DFT results

AgTeSeCl (No. 14); r2SCAN+rVV10; 4d-projected electron count per Ag site in the occupied bands: 9.9; centroid of the occupied Ag 4d PDOS (E_VBM = 0): -2.99 eV; 5s-projected electron count per Te site in the occupied bands: 1.9; centroid of the occupied Te 5s PDOS (E_VBM = 0): -10.95 eV; 5p-projected electron count per Te site in the occupied bands: 3.7; centroid of the occupied Te 5p PDOS (E_VBM = 0): -3.02 eV
Sc4IrZn2Al (R-3m); r2SCAN meta-GGA; 3d-projected electron count per Sc site in the occupied bands: 2.0; band center ε_3d − EF of occupied Sc states: -1.98 eV; 5d-projected electron count per Ir site in the occupied bands: 8.1; band center ε_5d − EF of occupied Ir states: -2.94 eV; 3d-projected electron count per Zn site in the occupied bands: 9.9; band center ε_3d − EF of occupied Zn states: -7.38 eV
silver vanadium trioxide (No. 63); r2SCAN meta-GGA; 4d-projected electron count per Ag site in the occupied bands: 9.8; centroid of the occupied Ag 4d PDOS (E_VBM = 0): -1.39 eV; 3d-projected electron count per V site in the occupied bands: 2.9; centroid of the occupied V 3d PDOS (E_VBM = 0): -4.39 eV; 2p-projected electron count per O site in the occupied bands: 4.8; centroid of the occupied O 2p PDOS (E_VBM = 0): -3.55 eV
Ba₂MnSbO₆ (No. 139); r2SCAN+U; 5p-projected electron count per Ba site in the occupied bands: 5.9; centroid of the occupied Ba 5p PDOS (E_VBM = 0): -10.75 eV; 3d-projected electron count per Mn site in the occupied bands: 4.9; centroid of the occupied Mn 3d PDOS (E_VBM = 0): -3.71 eV; 5s-projected electron count per Sb site in the occupied bands: 0.7; centroid of the occupied Sb 5s PDOS (E_VBM = 0): -8.54 eV
Sc₇Ga₃N₂ (No. 65); r2SCAN meta-GGA; 2p-projected electron count per N site in the occupied bands: 4.2; band center ε_2p − EF of occupied N states: -4.54 eV
La2Rh3PtAs4 (P-4m2); r2SCAN meta-GGA; 5d-projected electron count per La site in the occupied bands: 2.2; band center ε_5d − EF of occupied La states: -2.81 eV; 4f-projected electron count per La site in the occupied bands: 0.2; band center ε_4f − EF of occupied La states: -1.95 eV; 4d-projected electron count per Rh site in the occupied bands: 8.3; band center ε_4d − EF of occupied Rh states: -2.90 eV
HfCoRuGa (F-43m); r2SCAN meta-GGA; 4s-projected electron count per Ga site in the occupied bands: 1.1; band center ε_4s − EF of occupied Ga states: -7.66 eV; 4p-projected electron count per Ga site in the occupied bands: 2.4; band center ε_4p − EF of occupied Ga states: -3.80 eV
C₆H₁₀S₂ (No. 14); r2SCAN+rVV10; 2p-projected electron count per C site in the occupied bands: 3.2; centroid of the occupied C 2p PDOS (E_VBM = 0): -4.84 eV; 1s-projected electron count per H site in the occupied bands: 0.7; centroid of the occupied H 1s PDOS (E_VBM = 0): -5.61 eV; 3p-projected electron count per S site in the occupied bands: 4.2; centroid of the occupied S 3p PDOS (E_VBM = 0): -2.65 eV
Hf4Pd7Ga6 (Im-3m); r2SCAN meta-GGA; 4p-projected electron count per Ga site in the occupied bands: 2.3; band center ε_4p − EF of occupied Ga states: -3.41 eV
GdIrGe (No. 62); r2SCAN meta-GGA; 5d-projected electron count per Gd site in the occupied bands: 2.2; band center ε_5d − EF of occupied Gd states: -2.77 eV; 4f-projected electron count per Gd site in the occupied bands: 7.1; band center ε_4f − EF of occupied Gd states: -4.99 eV; 5d-projected electron count per Ir site in the occupied bands: 8.0; band center ε_5d − EF of occupied Ir states: -2.85 eV
Sr₂AlSnS₅ (No. 36); r2SCAN meta-GGA; 3p-projected electron count per Al site in the occupied bands: 1.6; 5s-projected electron count per Sn site in the occupied bands: 1.6; band center ε_5s − EF of occupied Sn states: -6.48 eV; 5p-projected electron count per Sn site in the occupied bands: 1.8; 3p-projected electron count per S site in the occupied bands: 5.0; band center ε_3p − EF of occupied S states: -3.17 eV
BaThF₆ (No. 2); r2SCAN meta-GGA; 5p-projected electron count per Ba site in the occupied bands: 5.9; centroid of the occupied Ba 5p PDOS (E_VBM = 0): -8.25 eV; 6d-projected electron count per Th site in the occupied bands: 1.1; centroid of the occupied Th 6d PDOS (E_VBM = 0): -2.26 eV; 5f-projected electron count per Th site in the occupied bands: 0.5; centroid of the occupied Th 5f PDOS (E_VBM = 0): -1.36 eV
La₂Cu₄AuSi₃ (No. 115); r2SCAN meta-GGA; 5d-projected electron count per Au site in the occupied bands: 9.6; band center ε_5d − EF of occupied Au states: -5.17 eV; 3p-projected electron count per Si site in the occupied bands: 3.2; band center ε_3p − EF of occupied Si states: -2.92 eV
C₁₂H₈CoN₁₀ (No. 12); r2SCAN+rVV10; 1s-projected electron count per H site in the occupied bands: 0.6; centroid of the occupied H 1s PDOS (E_VBM = 0): -7.34 eV
ScIr₂ (No. 194); r2SCAN meta-GGA; 3d-projected electron count per Sc site in the occupied bands: 1.8; band center ε_3d − EF of occupied Sc states: -2.64 eV; 5d-projected electron count per Ir site in the occupied bands: 7.9; band center ε_5d − EF of occupied Ir states: -3.57 eV
Ca₈RhIn₂ (No. 12); r2SCAN meta-GGA; 4d-projected electron count per Rh site in the occupied bands: 9.1; band center ε_4d − EF of occupied Rh states: -1.80 eV; 5s-projected electron count per In site in the occupied bands: 1.7; band center ε_5s − EF of occupied In states: -5.20 eV; 5p-projected electron count per In site in the occupied bands: 3.8; band center ε_5p − EF of occupied In states: -1.12 eV